First-principles data

According to LAK on r2SCAN geometries, an O atom (bonded to 1 In and 2 Ga; 3.12 Å from the defect) at interstitial H (charge -1; as a hydroxyl; nearest metals In at 2.5 Å, In at 2.5 Å, In at 2.8 Å, Zn at 2.8 Å and In at 3.0 Å) in amorphous InGaZnO4 (cooled at 270 K/ps) (remark: such values missed their lab check; a learned potential made the glass; metals trap two of the electrons, and in HSE06 such forms are almost never as stable as charge +1) has a nuclear quadrupole coupling constant C_Q of ¹⁷O of 6.26 MHz.